According to HSE06, NbIr$_2$ (Cmcm) has a N(E) within ~0.2 eV of E$_F$ of 0.647 states/eV per atom.

At the vdW-DF-C09 level, TiMo$_5$Ir$_2$ (P$\bar{4}$m2) (under uniaxial strain of +4.5% in the [100] direction, other dimensions fixed) shows a N(E) within ~0.2 eV of E$_F$ of 1.104 states/eV per atom.

According to PBEsol, PdPt4Ni3 (I4/mmm) (+1.5% biaxial strain in the (110) plane, other dimensions held) has a N(E) within ~0.2 eV of E$_F$ of 1.529 states/eV per atom, a spin polarization near E$_F$ of -38.42 %, a maximum site-projected spin moment of 0.786 μB, an E(ε) − E(0) of 9.741 meV per atom and an avg. in-plane stress (+ = tension) of 7.574 GPa.

According to LDA+SOC, V$_2$PdNi$_3$ (P4/mmm) has a N(E) within ~0.2 eV of E$_F$ of 1.117 states/eV per atom.

According to r2SCAN, BaSrRhGe (R3m) ((0001) biaxial strain, ε = -3%) has a N(E) within ~0.2 eV of E$_F$ of 0.964 states/eV per atom, an E(ε) − E(0) of 18.94 meV per atom and an avg. in-plane stress (+ = tension) of -3.024 GPa.

At the MS-PBEl level, Ta$_5$W$_4$ (P$\bar{3}$m1) shows a N(E) within ~0.2 eV of E$_F$ of 0.780 states/eV per atom.

At the HSEsol level, Pd$_2$GaPb$_3$ (Fmm2) shows a N(E) within ~0.2 eV of E$_F$ of 0.332 states/eV per atom.

According to vdW-DF-C09, Ru$_3$Ni$_2$Cu (P4mm) has a N(E) within ~0.2 eV of E$_F$ of 1.216 states/eV per atom.

According to HSE06+D3(BJ), HfSn$_2$Te$_6$ (C2/m) (under uniaxial strain of -1.5% in the [001] direction, other dimensions fixed) (remark: doubtful) has a N(E) within ~0.2 eV of E$_F$ of 0.290 states/eV per atom.

According to BLYP, Mg$_2$RhAl$_3$ (R$\bar{3}$m) (under an applied pressure of 10 GPa) has a N(E) within ~0.2 eV of E$_F$ of 0.308 states/eV per atom.

At the HSE12 level, MgTiAg4 (Cmmm) (-0.75% uniaxial strain along [100]) shows a N(E) within ~0.2 eV of E$_F$ of 0.274 states/eV per atom, an E(ε) − E(0) of 0.538 meV per atom and a uniaxial stress σ (positive in tension) of -1.280 GPa.

According to r2SCAN+D3(BJ), Cu2VTe3Se (Cm) has a N(E) within ~0.2 eV of E$_F$ of 0.605 states/eV per atom.

At the PBEsol level, Ti$_3$Mo$_2$C$_2$N$_3$ (R3m) (under an applied pressure of 4 GPa) shows a N(E) within ~0.2 eV of E$_F$ of 0.425 states/eV per atom.

At the vdW-DF2 level, Mg$_6$SnAl (P4/mmm) ((100) biaxial strain, ε = +0.5%) shows a N(E) within ~0.2 eV of E$_F$ of 0.439 states/eV per atom, an E(ε) − E(0) of 0.168 meV per atom and an avg. in-plane stress (+ = tension) of 0.371 GPa.

According to N12, Nb$_3$Co$_3$Al$_2$ (R32) has a N(E) within ~0.2 eV of E$_F$ of 0.847 states/eV per atom.

According to HSE06, TiTaFePt (F-43m) (remark: doubtful) has a N(E) within ~0.2 eV of E$_F$ of 0.690 states/eV per atom, a spin polarization near E$_F$ of -29.17 % and a maximum site-projected spin moment of 2.643 μB.